HSE06 run on m-hafnium dioxide, pair made of N substituting for O and N substituting for O (N_O–N_O), 4-fold Hf-coordinated O site (mean distance 2.20 Å) and 4-fold Hf-coordinated O site (mean distance 2.20 Å), total magnetic moment 0 μB for q = 0 and 1 μB for q = -1, metastable configuration for q = 0 (remark: one charge is never the lowest (negative U); a lower electronic state was found; the carrier changes its orbital on the way; from an extrapolated curve; such barriers missed their lab check, and real ones can be far lower) finished: classical electron trapping barrier from configuration-coordinate potential energy curves, defect charge 0 before capture = 0.01 eV